Formula; System; Theory; Remark; Result
bare (0001)-oriented ruthenium surface; ordered monolayer of the carboxylic acid C12H22O2 (R-COOH → RCOO* + ½ H2, R = undec-10-enyl), molecules packed at 5.29 per nm², 1 to a cell; BEEF-vdW on rev-vdW-DF2 geometries; not checked against measurements; "reaction energy per molecule (from the uncoated surface and the gas, negative if favourable) -1.72 eV; work function of the uncoated surface 5.23 eV"
bare (100)-oriented MgO surface; ordered monolayer of the sulfonic acid C4H10O3S (R-SO3H → RSO3* + H*, R = butyl, H* on a surface anion), molecules packed at 3.79 per nm², 1 to a cell; optB88-vdW on rev-vdW-DF2 geometries; not checked against measurements; reaction energy per molecule (from the uncoated surface and the gas, negative if favourable) -2.22 eV
bare (101̄0)-oriented GaN surface; ordered monolayer of the carboxylic acid C12H25NO2 (R-COOH → RCOO* + H*, R = 11-aminoundecyl, H* on a surface anion), molecules packed at 4.06 per nm², 2 to a cell; BEEF-vdW on rev-vdW-DF2 geometries; not checked against measurements; reaction energy per molecule (from the uncoated surface and the gas, negative if favourable) -3.58 eV
bare (111)-oriented iridium surface; ordered monolayer of the carboxylic acid C12H24O3 (R-COOH → RCOO* + ½ H2, R = 11-hydroxyundecyl), molecules packed at 3.93 per nm², 1 to a cell; r²SCAN+rVV10 on rev-vdW-DF2 geometries; "not checked against measurements; a thicker slab probably binds a little more strongly"; reaction energy per molecule (from the uncoated surface and the gas, negative if favourable) -1.87 eV
bare β-Ga2O3(010); ordered monolayer of the sulfonic acid C12H26O3S (R-SO3H → RSO3* + H*, R = dodecyl, H* on a surface anion), 4.37 molecules per nm², 3 per cell; rev-vdW-DF2; "not checked against measurements; the uncoated surface has a lower, rebuilt form"; "reaction energy per molecule (from the uncoated surface and the gas, negative if favourable) -3.59 eV; reaction energy per area (from the uncoated surface and the gas, negative if favourable) -15.7 eV/nm²"
hydroxylated (0001) surface of α-Al₂O₃ with a bridging OH coverage of 15.3 per nm²; ordered monolayer of the aminosilane C10H16F9NSi (O-H* + R-SiMe2(NMe2) → O-SiMe2R* + HNMe2, R = 1H,1H,2H,2H-perfluorohexyl), molecules packed at 2.56 per nm², 2 to a cell; rev-vdW-DF2; not checked against measurements; "reaction energy per molecule (from the uncoated surface and the gas, negative if favourable) -0.68 eV; reaction energy per area (from the uncoated surface and the gas, negative if favourable) -1.7 eV/nm²"
bare TiO₂(110) in the rutile structure; ordered monolayer of the phosphonic acid C4H11O3P (R-PO(OH)2 → RPO3H* + H*, R = butyl, H* on a surface anion), molecules packed at 2.61 per nm², 1 to a cell; BEEF-vdW on rev-vdW-DF2 geometries; "not checked against measurements; sensitive to the slab's thickness"; reaction energy per molecule (from the uncoated surface and the gas, negative if favourable) -2.07 eV
bare Al(111); ordered monolayer of the carboxylic acid C7H5F9O2 (R-COOH → RCOO* + ½ H2, R = 1H,1H,2H,2H-perfluorohexyl), 2.9 molecules per nm², 1 per cell; BEEF-vdW on rev-vdW-DF2 geometries; "not checked against measurements; a thicker slab binds a little more weakly"; reaction energy per molecule (from the uncoated surface and the gas, negative if favourable) -2.09 eV
bare Ta(110); ordered monolayer of the alcohol C12H26O (R-OH → RO* + ½ H2, R = dodecyl), 4.35 molecules per nm², 1 per cell; BEEF-vdW on rev-vdW-DF2 geometries; not checked against measurements; "reaction energy per molecule (from the uncoated surface and the gas, negative if favourable) -2.73 eV; work function of the uncoated surface 5.01 eV"
bare (111)-oriented nickel surface; ordered monolayer of the carboxylic acid C7H5F9O2 (R-COOH → RCOO* + ½ H2, R = 1H,1H,2H,2H-perfluorohexyl), molecules packed at 2.4 per nm², 1 to a cell; BEEF-vdW on rev-vdW-DF2 geometries; not checked against measurements; "reaction energy per molecule (from the uncoated surface and the gas, negative if favourable) -1.05 eV; work function of the uncoated surface 5.28 eV"
adsorbate-free θ-phase TaN(0001) with Ta as the top layer; ordered monolayer of the phosphonic acid C18H39O3P (R-PO(OH)2 → RPO3H* + ½ H2, R = octadecyl), molecules packed at 3.84 per nm², 2 to a cell; BEEF-vdW on rev-vdW-DF2 geometries; "not checked against measurements; the uncoated surface has a lower, rebuilt form; a head's P has sunk onto the metal, so it's no plain phosphonate; a packing that reacted further is lower, so the layer may not last; a proton has passed between the heads, so the equation gives their average form"; reaction energy per molecule (from the uncoated surface and the gas, negative if favourable) -3.93 eV
bare (110)-oriented NiAl surface; ordered monolayer of the thiol C11H24OS (R-SH → RS* + ½ H2, R = 11-hydroxyundecyl), molecules packed at 3.46 per nm², 2 to a cell; BEEF-vdW on rev-vdW-DF2 geometries; not checked against measurements; "reaction energy per molecule (from the uncoated surface and the gas, negative if favourable) -1.52 eV; work function of the uncoated surface 4.89 eV"
bare tetragonal SrTiO3(001), SrO-ended; ordered monolayer of the carboxylic acid C9H18O2 (R-COOH → RCOO* + H*, R = octyl, H* on a surface anion), molecules packed at 3.3 per nm², 1 to a cell; optB88-vdW on rev-vdW-DF2 geometries; not checked against measurements; reaction energy per molecule (from the uncoated surface and the gas, negative if favourable) -3.24 eV
bare (111)-oriented palladium surface; ordered monolayer of the thiol C6H6S (R-SH → RS* + ½ H2, R = phenyl), molecules packed at 5.09 per nm², 2 to a cell; r²SCAN+rVV10 on rev-vdW-DF2 geometries; "not checked against measurements; r2SCAN+rVV10's magnetism here may be an artefact"; "reaction energy per molecule (from the uncoated surface and the gas, negative if favourable) -1.88 eV; work function of the uncoated surface 5.35 eV"
bare (111)-oriented rhodium surface; ordered monolayer of the alkyne C8H6 (R-C≡CH → RCC* + ½ H2, R = phenyl), molecules packed at 4.02 per nm², 2 to a cell; optB88-vdW on rev-vdW-DF2 geometries; not checked against measurements; reaction energy per molecule (from the uncoated surface and the gas, negative if favourable) -2.38 eV
bare (111)-oriented silver surface; ordered monolayer of the phosphonic acid C6H6F9O3P (R-PO(OH)2 → RPO3H* + ½ H2, R = 1H,1H,2H,2H-perfluorohexyl), molecules packed at 3.47 per nm², 1 to a cell; optB88-vdW on rev-vdW-DF2 geometries; not checked against measurements; reaction energy per molecule (from the uncoated surface and the gas, negative if favourable) -1.86 eV